Simulation summary

HfTa2Nb3N6 (hafnium tantalum niobium nitride) (P-6m2), titanium substituting for tantalum, site fraction 1/8; r²SCAN; substitutional energy -1.17 eV
Ba-Pt-Sn compound BaPtSn3 (I4mm), arsenic substituting for tin (8-fold site), site fraction 1/15; r²SCAN; substitutional energy 0.07 eV